- Ir1 O12 Rh1 Y5 in C2: r²SCAN (remark: doubtful) ΔE_mix vs. C2/m Y5Ir2O12 and C2/m Y5Rh2O12 -8.860 meV/atom